Calculated properties

We ran r2SCAN on gallium vacancy in the vicinity of the interface between a pseudomorphic Al$_{0.25}$Ga$_{0.75}$N layer and GaN(0001) (depth 1.6 Å in GaN, interface 2 = N-polar (000-1) GaN meeting Al$_{0.25}$Ga$_{0.75}$N, 4 N nearest neighbours) (remark: one site in one model; a metastable level in HSE06; the defect moves or rebonds away from this site; the same calculation in HSE06 missed its lab check) and found that its ε(+3/+2) − E$_{VBM}$, GaN is 0.43 eV.
When a Ga atom (bonded to 4 O; 3.73 Å from the defect) at an O vacancy holding one H (charge +1; as H on metal; the missing O was bonded to 1 Ga and 3 Zn; nearest metals Ga at 1.7 Å, Zn at 2.0 Å, Zn at 2.1 Å, Zn at 2.6 Å and Zn at 3.4 Å) in amorphous oxide with a metal composition of In:Ga:Zn = 1:3:6 is calculated with HSE06 on r²SCAN geometries (remark: such values missed their lab check; a learned potential made the glass), the C_Q (e²qQ/h) of ⁷¹Ga is 20.0 MHz.
We ran LAK on r²SCAN geometries on a Zn atom (neighbours O at 1.95, 2.07 and 2.17 Å; H at 1.65 Å; nearest metal Zn at 2.80 Å; 1.65 Å from the defect) at an O vacancy with one H 2.7 Å away (charge 0; as H on metal; the missing O was bonded to 1 In and 3 Zn; the metals nearest to the vacant site are Zn at 1.9 Å, Zn at 2.0 Å, In at 2.2 Å, Zn at 2.2 Å and Zn at 3.1 Å) in amorphous oxide with a metal composition of In:Ga:Zn = 5:1:6 (remark: not checked against measurements; a learned potential made the glass; it may ionize in a larger cell; the isotropic part lacks core polarization; this form is never the stable one in HSE06) and found that its a$_{iso}$(⁶⁷Zn) is 113 MHz, its principal ⁶⁷Zn hyperfine coupling constant of smallest magnitude is 104 MHz, its intermediate-magnitude principal value of the ⁶⁷Zn hyperfine tensor is 105 MHz and its largest-magnitude principal component of the zinc-67 hyperfine interaction is 128 MHz.
When the etch step (*O)(*Si)(*SiF)SiF + F2(g) → (*O)(*SiF)SiF2 + *SiF (F2 breaking the Si-Si back bond; O inserted in one of its back bonds) on Si(100)-(2×1), with one F on each dimer atom (1.18 nm² cell) is calculated with HSE06-D3(BJ)//r²SCAN+rVV10 (remark: not checked against measurements), the energy change on forming the product from the separated reactants is -7.51 eV.
We ran ωB97M-V/C-PCM//B3LYP-D4 with no outer waters on [Bi(C$_{6}$H$_{4}$O$_{2}$)(H$_{2}$O)$_{3}$]^+ + C$_{6}$H$_{4}$O$_{2}$^2- = [Bi(C$_{6}$H$_{4}$O$_{2}$)$_{2}$]^- + 3 H$_{2}$O (aqueous) (ligand, in any protonation state: catecholate) (remark: the same calculation in ωB97M-V/SMD missed its lab check) and found that its log stability constant (log₁₀ K) at 25 °C is 42.9.
When a Mn interstitial (Mn$_{i}$) in rhombohedral AlF$_{3}$ (atoms exchanged with reservoirs of the pure elements) is calculated with HSE06 (remark: a lower state may be missing; a hybrid suits this metal reservoir poorly; not checked against measurements), the formation energy with the Fermi level at midgap is 0.16 eV, the thermodynamically stable charge state at E$_{F}$ = E$_{VBM}$ + E$_{g}$/2 is 2 e, the ΔE$_{f}$(q = +2) with the Fermi energy at the VBM is -10.39 eV and the ΔE$_{f}$(q = +1) with the Fermi energy at the VBM is -2.60 eV.
We ran r2SCAN on Mo at the Σ3 (112)[1-10] symmetric tilt grain boundary in bcc W (most stable site, one solute atom per 0.74 nm²) and found that its distance from the Mo solute to the nearest W atom is 2.71 angstrom, its Bader charge of the Mo solute is 0.13 e and its molybdenum solute atomic volume from Voronoi analysis is 16.2 Å3.
When the reaction Rh(C2H4)2(Cp)* → Rh(C2H4)(Cp)* + C2H4* on Rh(211) precovered with 1.7 (Cp) per nm² (lateral cell area: 1.78 nm²) is calculated with RPBE//rev-vdW-DF2 (remark: the layer rearranges into a higher form than its reference, and a lower one may exist; the search may have missed a lower arrangement of the layer), the E$_{a}$,app (from the gas-phase reactant) is 0.91 eV.
When interstitial O in amorphous In-Ga-Zn oxide (In:Ga:Zn = 1:4:1) (at a site where it rests at charge 0 as a peroxide ion, with O bonded to Ga at 1.94 Å, In at 2.22 Å, and O bonded to Ga at 1.93 Å, Ga at 2.27 Å) is calculated with HSE06 (relaxed in HSE06) (remark: a learned potential made the glass; not checked against measurements, and a related check on crystals missed; the RPA puts such levels lower in energy; one site in one model), the (0/−2) transition level below the conduction band is 1.69 eV.
We ran r²SCAN on r²SCAN+rVV10 geometries on one Kr atom in glassy LaAlO$_{3}$ (site of lowest insertion energy in one supercell, nearest atom of the unperturbed glass 2.32 Å from its center, tightest contact Kr–O 2.80 Å) (remark: not checked against measurements; a learned potential made the glass; the energy may include a settling of the glass) and found that its binding energy of the dissolved species in the host (free gas as zero, negative if bound) is 1.23 eV.
We ran r²SCAN with HSE06 band edges on Re on Hf's site in HfZrO4 in P21 (an ordered alloy) and found that its zero-phonon line (ZPL) for hole capture at q = 0 is 3.04 eV, its lattice reorganization energy λ (h⁺ capture, initial q = 0) is 1.23 eV, its average phonon energy for hole capture in charge state 0 is 60 meV, its lower bound to the Huang-Rhys S factor for hole capture at a centre in charge state 0 is 20.5, its classical activation barrier to radiationless hole capture at a centre of charge 0 is 0.67 eV and its emission FWHM at 300 K for hole capture in charge state 0 is 0.71 eV.
When the As-Fe pair (As$_{N}$–Fe$_{Ga}$) in α-GaN (charge +1, spin 2, about C3v symmetry, nucleus: Ga with 4 N at 1.92 to 1.98 Å, 2.85 Å from the atom with the most spin, mean of 3 alike) is calculated with DD-PBE0 on HSE06 geometries (remark: may be spin-contaminated; the sign means little, as η is near 1), the nuclear quadrupole coupling constant (NQCC) of gallium-69 is 14.7 MHz.
We ran PBEsol on rescaled r²SCAN geometries on a free-standing 0.48 nm diameter [110] nanowire of OsSi in Pm-3m (6 atoms per repeat, as Os3Si3, 300 K, current along the wire) (remark: not checked against measurements; partly reconstructed from the ideal cut) and found that its ballistic conductance G with a rigid -0.2 eV shift of the Fermi level is 1.26 G₀, its ballistic conductance G with a rigid -0.1 eV shift of the Fermi level is 2.04 G₀, its ballistic conductance G with a rigid +0.1 eV shift of the Fermi level is 1.29 G₀ and its ballistic conductance G with a rigid +0.2 eV shift of the Fermi level is 2.84 G₀.
When Pd on Ge's site in rutile GeO2 in P42/mnm (in its lowest form at each charge) is calculated with r2SCAN (remark: not checked against measurements), the (0/−1) acceptor level above the valence band is 2.23 eV, the pressure dependence of the (0/-1) level above E$_{V}$, d(E$_{T}$ − E$_{V}$)/dP is 35 meV/GPa and the shift per unit pressure of the (0/-1) trap depth measured from the conduction band edge, E$_{C}$ − E$_{T}$ is 17 meV/GPa.
We ran r2SCAN on an O atom (neighbours Ga at 1.90 Å (which has 4 O), Zn at 2.01 Å (4 O), In at 2.17 Å (5 O), In at 2.28 Å (6 O)) in amorphous oxide with a metal composition of In:Ga:Zn = 3:1:1 (defect-free quenched configuration #6) (remark: not checked against measurements; a learned potential made the glass) and found that its initial-state O 1s core-level binding energy shift relative to the O average in the defect-free film is 0.43 eV.
When an ordered monolayer of the carboxylic acid C7H6O2 (R-COOH → RCOO* + H*, R = phenyl, H* on a surface anion) on bare tetragonal SrTiO3(001), TiO2-ended is calculated with optB88-vdW on rev-vdW-DF2 geometries (remark: not checked against measurements; a small difference, which magnifies errors), the reaction energy ΔE$_{r}$ per molecule inserted into the monolayer (from 2.20 to 3.30 molecules/nm², negative if downhill) is -2.8 eV and the reaction energy ΔE$_{r}$ per molecule inserted into the monolayer (from 3.30 to 4.95 molecules/nm², negative if downhill) is -1.6 eV.
We ran r2SCAN on the F-43m InP host with lead incorporated at 1.56% of the indium lattice positions (3.1×10²⁰ cm⁻³) (without spin-orbit coupling, r2SCAN+rVV10 cell size and shape kept as before doping, periodically spaced neutral dopants) (remark: not checked against measurements) and found that its calculated majority-spin in-gap impurity band centroid above the valence band edge is 1.02 eV, its calculated bottom of the majority-spin impurity band in the band gap, measured from the valence band maximum is 0.69 eV, its calculated energy from the top of the valence band to the top of the majority-spin impurity band within the bandgap is 1.08 eV, its fractional occupation of the majority-spin impurity band in the band gap is 95 %, its dopant (Pb) contribution to the spin-majority defect band in the gap is 26 % and its weight of the majority-spin in-gap impurity band on the neighbors of Pb is 48 %.
We ran r²SCAN molecular dynamics on the recoil ejection of F from the surface of (100) surface of MgO, initially bare, where 2.8 O per nm² are each replaced by 2 F (F bonded to 4 Mg atoms of the slab and 2.01 Å lower than the highest atom, initial velocity along the outward normal, 1.41 nm² supercell, T = 0 K) (remark: not checked against measurements) and found that its estimated outward translational energy of the desorbed F atom after a recoil of 17.41 eV is 1.06 eV.
We ran ωB97M-V//r²SCAN+rVV10 on a neutral Bi atom on As's site in clean GaAs(111)A-(2×2) surface (lateral cell area of 1.66 nm²) (remark: r2SCAN+rVV10 missed its lab check) and found that its E$_{seg}$, 6th → 2nd atomic layer (4-fold site), negative if favorable is -0.36 eV, its segregation energy from layer 6 to a threefold site in layer 2, negative if favored is -0.57 eV and its ΔE(6→4), negative when favorable is -0.10 eV.
We ran TASK on r²SCAN geometries on tin-doped P6₃mc InN with 1.39% substitution on the indium sublattice (4.5×10²⁰ dopant atoms/cm³) (periodic dopants in the neutral charge state, lattice vectors of the r2SCAN-relaxed undoped host, spin-orbit effects omitted) (remark: not checked against measurements) and found that its E$_{F}$ − E$_{CBM}$ of the pure host at equal electron concentration with a homogeneous compensating background charge is 1.181 eV.
We ran PBEsol on HSE06 geometries on a substitutional vanadium impurity at the Ti site in anatase (TiO$_{2}$) (charge +2, spin 1/2, about C1 symmetry, nucleus: Ti with 6 O at 1.84 to 2.07 Å, 2.07 Å from the atom with the most spin) (remark: hardly checked against measurements for such a metal; a lower, rearranged state exists) and found that its ⁴⁷Ti Fermi contact term a$_{iso}$ is 2.47 MHz and its ⁴⁷Ti anisotropic hyperfine coupling b (A∥ = a + 2b) is -0.12 MHz.
When cleavage of Si$_{2}$Cl$_{6}$* to 2 SiCl$_{3}$* on Si-terminated tetragonal MoSi$_{2}$(112) at 4.8 nm⁻² I precoverage (lateral cell area: 1.24 nm²) is calculated with RPBE//rev-vdW-DF2 (remark: the barrier may be too high, as the path starts above the reactants' lowest state; the surface itself rearranges; the layer rearranges into a higher form than its reference, and a lower one may exist), the E$_{a}$,app (from the gas-phase reactant) is 5.52 eV.
We ran rev-vdW-DF2 on the surface reaction CO$_{2}$(a) → CO(a) + O(a) on Ir(211) at a pre-existing CO coverage of 9.1 nm⁻² (lateral cell area: 1.09 nm²) (remark: this method missed its lab check on clean surfaces' barriers; it binds differently on the clean surface) and found that its change in transition-state energy from the clean surface, with both energies relative to the gas is 1.11 eV.
We ran r2SCAN on an O atom (bonded to 2 In, 1 Ga and 1 Zn; 2.96 Å from the defect) at an O vacancy (charge 0; the missing O was bonded to 4 In; nearest metals In at 1.6 Å, In at 1.9 Å, In at 2.0 Å, In at 2.7 Å and In at 3.6 Å) in amorphous oxide with a metal composition of In:Ga:Zn = 4:1:1 (remark: not checked against measurements; a learned potential made the glass; with the core hole its sign may differ) and found that its initial-state O 1s core-level binding energy shift relative to the O average in the defect-free film is 0.34 eV and its initial-state chemical shift of the O 1s XPS binding energy from the same atom's defect-free value is 0.17 eV.